DFT results

At the r2SCAN+U level, a random alloy of Ni1.5Fe0.5GeO4 [Fd-3m] shows an average magnitude of the local Fe spin moment (atomic spheres) of 3.47 μB, an average magnitude of the local Ni spin moment (atomic spheres) of 1.70 μB and an average magnitude of the local O spin moment (atomic spheres) of 0.07 μB.
At the DFT (r2SCAN) level, a chemically disordered alloy of Ni₀.₇₅Fe₀.₂₅Si [P2₁3] shows an average magnitude of the local Fe spin moment (atomic spheres) of 0.41 μB.
At the r2SCAN+rVV10 level, a chemically disordered alloy of Cu₀.₁₃₃Pb₀.₈₆₇S [Fm3̄m] (remark: The cell didn't keep the structure that is given, since its atoms moved up to 1.4 Å from their sites, so its values are those of a distorted form) shows an average magnitude of the local Cu spin moment (atomic spheres) of 0.16 μB.
At the r2SCAN+rVV10 level, a chemically disordered alloy of Bi₂Ge₀.₅Mn₀.₅Te₄ [R3̄m] shows an average magnitude of the local Mn spin moment (atomic spheres) of 4.45 μB.
According to DFT (r2SCAN), a chemically disordered alloy of Y₀.₅Gd₁.₅Ti₂O₇ [Fd3̄m] has an average magnitude of the local Gd spin moment (atomic spheres) of 6.82 μB.
According to DFT (r2SCAN), a chemically disordered alloy of FeSi₀.₂₆₇Co₀.₇₃₃ [Pm3̄m] has an average magnitude of the local Fe spin moment (atomic spheres) of 2.73 μB, an average magnitude of the local Co spin moment (atomic spheres) of 2.02 μB and an average magnitude of the local Si spin moment (atomic spheres) of 0.07 μB.